Simulation summary

1. MgTeMoO₆ (space group P2₁2₁2), 2D sheet, 1 monolayer: optB88-vdW electron affinity 4.96 eV
2. (0001)-oriented La₂Se₃ surface (space group R3̄c), 6.5 Å thick film: MS0 electron affinity 2.25 eV
3. (110)-oriented BeGeN₂ surface (space group I4̄2d), 5.9 Å thick film: HSE electron affinity 3.32 eV
4. (110)-oriented CdPb₄S₅ surface (space group I4), 19.4 Å thick film: HISS electron affinity 3.05 eV
5. SnGe (space group P21), (100) surface, 12.6 Å film, hydrogen-capped: SOGGA electron affinity 4.08 eV
6. SnPtS2Se2 (space group Cm), sheet, 1 layer: TASK (remark: doubtful) electron affinity 4.29 eV
7. MgZn2S3 (space group Cmc21), (100) surface, 5.8 Å film: HSE electron affinity 3.02 eV
8. CaVAs2O8 (space group C2/m), (100) surface, 8.0 Å film: GGA-PBEsol electron affinity 6.62 eV
9. CuIrS2 (space group P2/m), (100) surface, 11.8 Å film: HSE electron affinity 2.83 eV
10. (010)-oriented LiPoO₂Br surface (space group P2₁/m), 8.2 Å thick film: r²SCAN electron affinity 3.48 eV
11. Cd2HgS3 (space group P3m1), (11-20) surface, 4.1 Å film: PBE0@PBE electron affinity 3.46 eV
12. (111)-oriented vacancy-ordered double perovskite HfCs₂Br₆ surface (space group Fm3̄m), 6.2 Å thick film: HSE electron affinity 2.43 eV
13. Mo₂Se₃Te (space group P2/m), 2D sheet, 1 monolayer: rev-vdW-DF2 (remark: doubtful) electron affinity 4.28 eV
14. (101̄1)-oriented alpha-B surface, 4.0 Å thick film: HSE electron affinity 4.93 eV
15. (101̄0)-oriented rhombohedral BiBaO₃ surface (space group R3̄), 7.1 Å thick film: r2SCAN+SOC electron affinity 3.89 eV
16. (010)-oriented VCsO₃ surface (space group Pbcm), 18.2 Å thick film: HSE electron affinity 2.54 eV